First-principles data

Compound	Space group	System	Method	Remark	Result
MgPdGa	P$\bar{6}$2m, #189	(10$\bar{1}$0) facet, 14.9 Å thin film	DFT-r2SCAN	-	electronic DOS in a window of about ±0.2 eV centered on the Fermi energy 0.327 states/eV per atom
RhPS	P2$_{1}$3, #198	-	WC	-	median photon energy hν for optical transitions 3.397 eV
Mn$_{2}$Rh$_{3}$Sb	P$\bar{3}$m1, #164	(10$\bar{1}$0) facet, 3.8 Å thin film	DFT-HSE06	-	net magnetic moment μ 1.72 μ_B/atom
Ta$_{7}$Nb$_{9}$	Pm$\bar{3}$m, #221	neutral Vac$_{Ta}$ (site 2 of 3), simulation box of 32 atoms	HISS	-	electronic DOS in a window of about ±0.4 eV centered on the Fermi energy 0.937 states/eV per atom
CaPdGe	P2$_{1}$/c, #14	(010) facet, 11.4 Å thin film	DFT-HSE06	-	electronic DOS in a window of about ±0.2 eV centered on the Fermi energy 0.368 states/eV per atom
TiMnO4	P21/c	neutral O vacancy (next to 1 Mn and 2 Ti), 36-atom cell	r2SCAN+rVV10	doubtful: the moment doesn't fit the electron count, so bands are partly filled on this k-mesh	net spin magnetisation per cell 0.667 Bohr magnetons; largest on-site spin moment 3.179 Bohr magnetons
Bi$_{2}$OS$_{2}$	Ibam, #72	Sb$_{Bi}$, 1 of 12 replaced	DFT-HSE06	doubtful: the cells may differ in a second way, such as a distortion that only some of them made, so their differences needn't come from the stated change	energy of substitution -0.01 eV
Li$_{2}$NiO$_{6}$I	R3, #146	-	vdW-DF2	-	electronic DOS in a window of about ±0.4 eV centered on the Fermi energy 0.273 states/eV per atom; DOS spin polarization near E$_{F}$ 77.61 %; largest on-site spin moment 0.741 Bohr magnetons
Ta$_{3}$Ti$_{2}$VC$_{6}$	P$\bar{1}$, #2	neutral H$_{i}$, simulation box of 24 atoms	r2SCAN+SOC	-	electronic DOS in a window of about ±0.4 eV centered on the Fermi energy 0.306 states/eV per atom
Fe$_{4}$Co$_{3}$NiPt$_{4}$	Imm2, #44	-	EAM (force field)	-	atomic volume 11.8 Å3/atom
ZrPS	C2/m	-	DFT-PBEsol	-	electronic DOS in a window of about ±0.4 eV centered on the Fermi energy 0.183 states/eV per atom
vysotskite (palladium(II) sulfide)	-	Cl$_{S}$, 1 of 16 replaced	DFT-r2SCAN	-	lattice parameter along the a axis 6.493 angstrom; length of lattice vector c 6.651 angstrom; avg. dopant–NN distance (4 neighbors) 2.443 angstrom; relative variation of the volume per atom 0.815 %
Sc$_{5}$Ir$_{4}$Pd	P4/mmm, #123	-	DFT-r2SCAN	-	lattice parameter along the a axis 3.175 angstrom; length of lattice vector c 16.81 angstrom; mass per unit volume 10.78 g/cc; average nearest-neighbor distance 2.783 angstrom; shortest interatomic distance 2.764 angstrom
diamond (carbon)	-	(111) facet, d$_{slab}$ = 4.1 Å, hydrogen termination	DFT-PBEsol	-	EA 1.03 eV
GeAl$_{2}$O$_{4}$	Ama2, #40	Cd$_{Al}$, 1 of 12 replaced	DFT-r2SCAN	-	net spin magnetisation per cell 1 Bohr magnetons; largest on-site spin moment 0.190 Bohr magnetons
KBiSSe	R3m, #160	(11$\bar{2}$0) facet, 4.2 Å thin film	DFT-PBEsol	-	calculated E$_{g}$ 2.18 eV
Ba$_{3}$Cu$_{2}$Si$_{4}$	C2/m, #12	-	DFT-r2SCAN	-	electronic DOS in a window of about ±0.4 eV centered on the Fermi energy 0.508 states/eV per atom
InAl4P3Sb2	R3m	(11-20) surface, 8.2 Å film	sX-LDA	-	ionization potential 5.51 eV
RuAl2	I4/mmm	(001) surface, 4.2 Å film	DFT-HSE06	-	work function φ 3.58 eV
Yb$_{2}$CdS$_{4}$	I4$_{1}$/amd, #141	neutral Cd$_{S}$, simulation box of 28 atoms	r2SCAN+D4	doubtful: a label or description may not fit the structure that was computed	electronic DOS in a window of about ±0.4 eV centered on the Fermi energy 3.774 states/eV per atom
Ba$_{3}$Au$_{2}$Zn$_{2}$As$_{4}$	P$\bar{3}$m1, #164	Co$_{Au}$, 1 of 6 replaced	DFT-HSE06	-	calculated HOMO-LUMO energy gap ΔE$_{HL}$ 0.181 eV; net spin magnetisation per cell 2 Bohr magnetons; largest on-site spin moment 1.906 Bohr magnetons
SrB$_{2}$PtO$_{6}$	R$\bar{3}$, #148	Ge$_{B}$, 12.5% Ge-doped	TASK	-	net spin magnetisation per cell 1 Bohr magnetons; largest on-site spin moment 0.688 Bohr magnetons
Rb2UO4	I4/mmm	(100) surface, 8.7 Å film	DFT-PBEsol	-	surface energy per unit area 0.56 J m⁻²
YNbSi	I4/mmm, #139	-	PET-OMat-S (machine-learned potential)	-	ΔH$_{f}$ -0.63 eV per atom